PBEsol run on B4 magnesia, [1-100] axis strained uniaxially by -2.4% finished: wavenumber of the lowest-lying optical phonon at the Brillouin zone centre (negative if imaginary) = 178.6 cm-1
PBE run on Sn8ZnNi (#21), +1.5% biaxial strain parallel to (100), zero out-of-plane strain finished: mean NN distance = 2.775 angstrom, shortest bond length from Zn to its first coordination sphere = 2.937 angstrom, d_max from Zn to its first coordination shell = 2.937 angstrom
PET-OMAD-S (machine-learned potential) run on Ag3I2Br (#187) finished: wavenumber of the lowest-lying optical phonon at the Brillouin zone centre (negative if imaginary) = -29.48 cm-1
PBE+D3(BJ) run on MoWSTe2Se (#31), +2.4% isotropic strain within the (010) plane finished: average volume per atom = 22.1 Å^3/atom
GFN1-xTB (tight binding) run on Ga2In3N4As (#44) finished: Debye temperature (elastic) = 243.3 K
PBE0@PBE run on NbLaPb2O6 (#25), [001] axis strained uniaxially by -1% finished: computed bandgap energy = 3.59 eV
PBEsol run on Zn3CdS3Se (#160), +2% isotropic strain within the (0001) plane finished: average volume per atom = 21.9 Å^3/atom
optB86b-vdW run on ReW3Se8 (#187) finished: density of states within about 0.4 eV of the Fermi energy = 0.254 states/eV per atom, largest on-site spin moment = 0.001 Bohr magnetons